1. monoclinic (P21/c) HfO2 with La on 3.12% of the cation sites, Y on 3.12% of the cation sites and compensating vacancies on 1.56% of the O sites, stress-free, one quasi-random Hf30LaYO63 cell: hybrid DFT (HSE06) (remark: not checked against measurements) calculated electronic band gap (counting any defect levels) 5.2 eV
2. InGaZnO4 with an amorphous structure, O atom (bonded to 2 In, 1 Ga and 1 Zn; 3.80 Å from the defect) at an O vacancy with one H 2.7 Å away (charge -1; as H on metal; the missing O was bonded to 1 In and 3 Zn; the metals nearest to the vacant site are In at 1.4 Å, Zn at 2.2 Å, Zn at 2.4 Å, Zn at 3.0 Å and In at 3.2 Å): DFT (r2SCAN) (remark: not checked against measurements; a learned potential made the glass; metals trap two of the electrons, and in HSE06 such forms are almost never as stable as charge +1; includes a lasting rearrangement of the glass; without the cell's charged background, about 0.2 eV higher per unit of positive charge; with the core hole its sign may differ) initial-state O 1s core-level shift (CLS) from the mean O binding energy in the defect-free film 0.22 eV, initial-state ΔBE(O 1s) vs. the same atom without the defect 0.01 eV
3. H12Si108 model of a-Si:H with 10% H, reaction Si-H + NH3 → Si-NH2 + H2 of one molecule with one Si-H bond, at one 1.5 Å bond picked as typical, with the attacked Si bonded to H at 1.50, Si at 2.33, Si at 2.35 and Si at 2.48 Å, and the leaving H to 1 Si: transition-state theory on r²SCAN+rVV10 (remark: not checked against measurements; a learned potential made the glass; other bonds change too; some cells of the glass have a lower form; may be several orders of magnitude too high; the highest of 2 saddles; no tunnelling or back reaction) log10 of the reaction rate per bond in s⁻¹ at 25 °C, in equilibrium with the gas at 1 bar -13.3
4. InSb:Sn (F-43m, N_Sn = 4.5×10²⁰ cm⁻³, 3.12% of In sites), periodic array of neutral dopants, at the undoped r2SCAN+rVV10 lattice, no spin-orbit coupling: LAK on r²SCAN geometries (remark: the same calculation in HSE06 missed its lab check) calculated doping-induced change in the separation of the host-like conduction and valence band edges -0.078 eV
5. SiO2(101) (α-cristobalite, 4.9 single silanols/nm²), reaction O-B(OMe)2* + H2O → O-B(OH)(OMe)* + MeOH (co-reactant's ligand exchange; following O-H* + B(OMe)3 → O-B(OMe)2* + MeOH; the grafted B is bonded to one O of the surface), 1.63 nm² cell: transition-state theory on HSE06-D3(BJ)//r²SCAN+rVV10 with a ωB97M-V cluster correction (remark: r2SCAN+rVV10 missed its lab check on barriers; a higher saddle may lie on the way; the products lie above the transition state) log10 of the rate constant (s⁻¹) for reaction from the adsorbed state at 300 °C 3.8, log10 of the rate constant (s⁻¹) for reaction from the adsorbed state at 400 °C 4.9
6. the transition state of the gas-phase protolysis Rh(CH2CHCHCH2)Cp + CH3SH → Rh(CH2CHCHCH2)(CH3S) + CpH, singlet path: ωB97X-D3(BJ) interatomic distance R(H-C) of the incipient bond 1.33 Å, BO_Mayer(H–C) of the forming bond 0.49
7. the reaction MoO2Cl2(g) + 4 CH3OH(g) → Mo(s) + 4 CO(g) + 5 H2(g) + 2 HCl(g) + 2 H2O(g): ωB97M(2) with measured sublimation enthalpies (remark: the same calculation in ωB97M-V missed its lab check) ΔH_rxn(298 K) 3.73 eV
8. Mn_Ir substitutional defect at the coincidence-site interface of IrAl(110) and Ta-terminated WC-structured TaN(0001), most stable site, one solute atom per 1.14 nm², matched at 9:16 surface cells, rotated by 5.9°, TaN strained by -0.4% and -4.2%: DFT (r2SCAN) (remark: an idealized interface, with no sites tried inside the TaN) nearest Al neighbour distance from the Mn solute 2.58 Å, nearest Ta neighbour distance from the Mn solute 2.66 Å, nearest Ir neighbour distance from the Mn solute 3.02 Å, Hirshfeld magnetic moment of the manganese solute 3.01 μ_B, Voronoi cell volume of the Mn solute 14.8 Å^3
9. Ni substituting for Ru at the Σ5 (210)[001] symmetric tilt grain boundary in CsCl-type RuAl, one solute atom per 1.19 nm²: DFT (r2SCAN) (remark: not checked against measurements) ΔE_seg for the lowest-energy segregation site, bulk RuAl substitutional reference (negative = attractive) 0.12 eV
10. aqueous H2O2 oxidation of the Si-H bond of SiH2(NH2)-H, a model cluster for H-rich nitride or polysilazane, 3 further explicit waters, etchant at 1 mol/L, multistep oxidation: ωB97M-V/C-PCM//B3LYP-D4 (remark: this method missed its lab check; probably overstates the barrier, as another protonated group would leave first; probably too high, as this functional overestimates saddles with a long O-O bond) maximum Gibbs energy rise from the reactants or any minimum to a later transition state at 25 °C 98.8 kJ mol⁻¹, log10(k_Eyring/s⁻¹) per bond at 25 °C with 1 mol/L etchant -4.5
11. a-In–Ga–Zn–O with cation ratio In:Ga:Zn = 1:2:1, Ga atom (neighbours O at 1.97, 1.99, 2.00 and 2.00 Å; H at 1.57 Å; nearest metal Ga at 2.99 Å; 1.57 Å from the defect) at interstitial H (charge -1; as H on metal; nearest metals Ga at 1.6 Å, Ga at 2.7 Å, Ga at 2.9 Å, Zn at 3.2 Å and Zn at 3.4 Å): HSE06 on r²SCAN geometries (remark: such values missed their lab check; a learned potential made the glass; usually not the lowest form at this charge) nuclear quadrupole coupling constant C_Q of ⁷¹Ga -35.0 MHz, EFG asymmetry parameter η 0.61
12. adsorbed rhenium cluster of 6 atoms on single-layer MoTe2, unreacted with the surface: DFT (PBEsol) (remark: the same calculation in r2SCAN+rVV10 missed its lab check; rests on an intact structure that is metastable against reacting with the surface) heaped or upright form energy, taken relative to the flat-lying form -3.48 eV
13. Zn-doped InAlP2 (P-4m2, 3.12% of Al sites substituted, 3.4×10²⁰ cm⁻³), ordered alloy, periodic array of neutral dopants, at the undoped r2SCAN lattice, no spin-orbit coupling: DFT (r2SCAN) (remark: not checked against measurements) doped-to-undoped band velocity ratio at the Fermi surface, corrected for supercell band folding 0.99, unfolded spectral weight at the Fermi wave vector k_F 86 %, Zn character of the band at the Fermi surface 1.9 %, site-projected band weight at the Fermi surface (replaced atom, before doping) 0.2 %
14. intermetallic AuAl2 (Fm-3m, cubic), Pd impurity, rich limits set by the pure elements or spontaneous vacancies, ignoring other compounds: RPBE on r²SCAN geometries (remark: the same calculation in r2SCAN missed its lab check) equilibrium activation energy for diffusion by the Al vacancy mechanism, relative to its most stable site (Au-rich limit) 1.81 eV, equilibrium E_a for Al-vacancy-assisted diffusion from the ground-state site, Al-rich 4.31 eV
15. slab model of the tetragonal ZrO2 (001) surface (P42/nmc, free-standing, 6 cation layers), indexed on a 3.6 × 3.6 × 5.2 Å cell, with 4 H2O taken up on each face per 26 Å² cell: LDA on r²SCAN+rVV10 geometries (remark: the same calculation in r2SCAN+rVV10 missed its lab check; the bare film is only metastable; it may have no barrier to the lower form; only metastable) ΔE_ads per H2O vs. the bare slab (exothermic if negative) -1.383 eV
16. reaction Ir(MeCp)(cod)* → Ir(cyclo[CCH2CH2CHCHCH2CH2CH])(MeCp)* + H* on Ir(111) precovered with 5.6 CO per nm², 1.61 nm² cell, cod: 1,5-cyclooctadiene: harmonic transition-state theory on r²SCAN+rVV10//rev-vdW-DF2 (remark: the same calculation in rev-vdW-DF2 missed its lab check on clean surfaces' barriers; any barrier to entering the layer is left out; may be too fast, as any rise to the separated fragments isn't counted) log₁₀ of the reaction probability per gas-surface collision at 300 °C, without blocking by the layer 0.0
17. intermetallic IrAl (Pm-3m, cubic), vacancy-assisted Co migration, on Ir's site, paired with a vacancy of Ir: PBEsol on r²SCAN geometries (remark: not checked against measurements; may not be converged with the cell's size) E_b(solute–vacancy), with E_b > 0 for attraction -0.15 eV
18. Si-Si cleavage by OH⁻(aq) in silicon modeled as the SiH3-SiH3 cluster, no further explicit waters, etchant at 1 mol/L, associative path: ωB97M-V/SMD//B3LYP-D4 (remark: this method missed its lab check; the vibrations don't confirm a saddle; with so few waters the separated reactants lie too high, so the etchant seems too reactive) G_rel of the 1st TS (forming Si–O bond, 25 °C, zero at separated reactants) 27.8 kJ mol⁻¹
19. SiCl3N(C(CH3)(NCH3))(CH3) on the Ni/Si-terminated (010) surface of NiSi (axes b < a < c): optB88-vdW//rev-vdW-DF2 (remark: the same calculation in rev-vdW-DF2 missed its lab check on binding energies; a lower, chelated state may have been missed) ΔG of adsorption at 200 °C and a pressure of 10 Pa, harmonic adsorbate model -0.17 eV, ΔG of adsorption at 300 °C and a pressure of 10 Pa, harmonic adsorbate model 0.16 eV, ΔG of adsorption at 400 °C and a pressure of 10 Pa, harmonic adsorbate model 0.49 eV
20. Pt3Ti (Pm-3m), (100) surface, L12 structure, 15.7 Å slab, relaxed in the 1×1 cell, cut between atomic planes 1.96 Å apart, with Pt and Ti outermost on one side and Pt on the other, on the side cut with Pt outermost, for the outermost Pt atom: DFT (r2SCAN) out-of-plane displacement Δz from the bulk site (positive outward) -0.11 Å, in-plane displacement from the bulk position 0.00 Å, partial charge from Bader analysis -0.39 e, shortest Pt-Ti interatomic distance 2.607 Å
21. lone Ta atom adsorbed on W(110) with both in-plane lattice constants expanded by 1.5%: RPBE (remark: not checked against measurements) surface migration energy by the hopping mechanism, easiest direction 0.742 eV
22. Zr(CH3NCH2)(N(CH3)2)2Cp adsorbed on Al-terminated D023-ZrAl3(110): rev-vdW-DF2 max. C-C bond length (adsorbate) 1.42 Å
23. CH4(ads) on CoSi2(111) (Si-term., 5.4 CH3/nm² preadsorbed), 1.12 nm² cell: r²SCAN+rVV10//rev-vdW-DF2 (remark: the same calculation in rev-vdW-DF2 missed its lab check on clean surfaces; the surface itself rearranges) adsorption energy, with more negative values meaning stronger binding -0.16 eV, weakening of adsorption relative to the clean surface (positive if weaker) -0.04 eV
24. cubic BAs, Be_B-V_As complex, charge 0, atom: Be with 3 As at 2.18 Å, part of the defect: r²SCAN ΔSCF (remark: such values missed their lab check, which had only other elements; one k-point can split like atoms by about 0.3 eV) ΔE_B(Be 1s) relative to Be_B (q = -1) 1.70 eV